RhCl(CO) adsorbed on Al/Rh-terminated RhAl(110) by rev-vdW-DF2 → nearest surface Al distance from adsorbate Rh 2.39 Å, shortest rhodium-rhodium bond from adsorbate to surface 2.74 Å, nearest surface Rh distance from adsorbate C 2.11 Å, nearest surface Rh distance from adsorbate Cl 2.60 Å, d(Rh–C) in the adsorbate 1.93 Å, d(C–O) in the adsorbate 1.18 Å